First-principles data

r2SCAN run on amorphous InGaZnO₄ with a low mass density of 5.53 g cm⁻³, Ga atom (bonded to 4 O; 3.70 Å from the defect) at interstitial H (charge -1; as H on metal; nearest metals Zn at 1.6 Å, Zn at 1.7 Å, Zn at 2.5 Å, Zn at 2.9 Å and Zn at 3.1 Å) (remark: not checked against measurements; a learned potential made the glass; usually not the lowest form at this charge; includes a lasting rearrangement of the glass; without the cell's charged background, about 0.2 eV higher per unit of positive charge; with the core hole its sign may differ) finished: Ga 1s BE shift (initial state only) vs. mean Ga BE of the defect-free film = 0.12 eV, Ga 1s binding energy shift without final-state effects, relative to the same atom in the absence of the defect = 0.02 eV